When Ba₄BiTe₂Br (I4/mmm) is calculated with r2SCAN+rVV10, the basal-plane hole effective mass is 0.36 m0 and the mh* (∥ c) is 0.74 m0.
We ran r2SCAN+U on FeAmTeO₆ (P3̄1c) and found that its basal-plane hole effective mass is 16 m0 and its mh* (∥ c) is 11 m0.
We ran r2SCAN+rVV10 on CH₆O₈P₂Pu (P2₁/c) and found that its hole mass 17° off [101] is 6.5 m0, its m* of holes at 20° from the a-axis is 32 m0 and its hole effective mass along b is 32 m0.
When K₂(O₂)Cl₂ (P3̄m1) is calculated with r2SCAN+rVV10, the basal-plane hole effective mass is 3.7 m0 and the mh* (∥ c) is 5.3 m0.
We ran r2SCAN+rVV10 on C₁₄H₁₀Cl₂N₂ (P2₁/c) and found that its effective hole mass parallel to a is 1.5 m0, its hole effective mass along b is 25 m0 and its effective hole mass along the ab-plane normal is 43 m0.
When NbO₂I (Pnma) is calculated with r2SCAN+rVV10, the mh* (∥ c) is 0.45 m0, the hole effective mass along b is 1.7 m0 and the effective hole mass parallel to a is 2.5 m0.
When LaAlGeO₅ (C2/c) is calculated with r2SCAN meta-GGA, the mh* (18° from c*) is 2.0 m0, the m* of holes at 18° from the a-axis is 7.0 m0 and the hole effective mass along b is 7.7 m0.
We ran r2SCAN+rVV10 on Li2CdGeBr6 (R3) and found that its basal-plane hole effective mass is 2.1 m0 and its mh* (∥ c) is 3.4 m0.
When CuMg(SO₄)₂ (P2₁/c) is calculated with r2SCAN meta-GGA, the m* of holes at 9° from the a-axis is 2.5 m0, the hole effective mass along b is 3.2 m0 and the mh* (9° from c*) is 6.8 m0.
We ran r2SCAN meta-GGA on KSc₃Cr₂O₈(OH)₆ (R3̄m) and found that its basal-plane hole effective mass is 1.9 m0 and its mh* (∥ c) is 11 m0.
We ran r2SCAN meta-GGA on BaTb₂ZnO₅ (Pnma) and found that its hole effective mass along b is 0.60 m0, its effective hole mass parallel to a is 0.90 m0 and its mh* (∥ c) is 11 m0.
We ran r2SCAN+rVV10 on Tl₂Sm₂NpS₆ (C2/m) and found that its hole mass 7° off [101̄] is 1.1 m0, its hole effective mass along b is 2.6 m0 and its hole mass 13° off [101] is 3.1 m0.
We ran r2SCAN+U on CoPtSbO₆ (P4₂nm) and found that its basal-plane hole effective mass is 3.1 m0.
We ran r2SCAN meta-GGA on KLuFeS3 (Cm) and found that its mh* (22° from c*) is 6.9 m0, its hole effective mass along b is 14 m0 and its effective hole mass mh parallel to [101̄] is 42 m0.
When Sr₃YFeO₆ (R3̄c) is calculated with r2SCAN+U, the basal-plane hole effective mass is 41 m0 and the mh* (∥ c) is 14 m0.
When Li2Nb4O11 (C2/c) is calculated with r2SCAN meta-GGA, the hole effective mass along b is 1.7 m0, the m* of holes at 6° from the a-axis is 2.5 m0 and the mh* (6° from c*) is 11 m0.
We ran r2SCAN+rVV10 on C₉H₁₃AgBr₂N₄S (P1̄) and found that its hole mass 21° off [11̄0] is 8.8 m0 and its hole effective mass mh* at 18° from [001] is 16 m0.
We ran r2SCAN meta-GGA on LiAcVN₃ (Cmcm) and found that its mh* (∥ c) is 0.26 m0, its hole effective mass along b is 2.0 m0 and its effective hole mass parallel to a is 5.9 m0.
We ran r2SCAN meta-GGA on Li₃Ca₂NpS₆ (C2/m) and found that its hole effective mass mh* at 2° from [001] is 2.2 m0 and its hole effective mass along b is 26 m0.
When C₁₃H₁₃ClN₂O₂ (P2₁) is calculated with r2SCAN+rVV10, the hole effective mass along b is 9.3 m0 and the m* of holes at 2° from the a-axis is 12 m0.
When BaHfS3 (Pnma) is calculated with r2SCAN meta-GGA, the effective hole mass parallel to a is 0.42 m0, the hole effective mass along b is 0.88 m0 and the mh* (∥ c) is 2.1 m0.
We ran r2SCAN+rVV10 on C21H16NOP (P-1) and found that its hole mass 14° off [111̄] is 7.2 m0, its m* of holes at 14° from the a-axis is 8.8 m0 and its hole mass 14° off [011] is 18 m0.
When Cu₂FeGeS₄ (I4̄) is calculated with r2SCAN meta-GGA, the basal-plane hole effective mass is 2.6 m0 and the mh* (∥ c) is 1.9 m0.
When PrYCu₂O₂S₂ (P4mm) is calculated with r2SCAN meta-GGA, the basal-plane hole effective mass is 0.97 m0 and the mh* (∥ c) is 4.6 m0.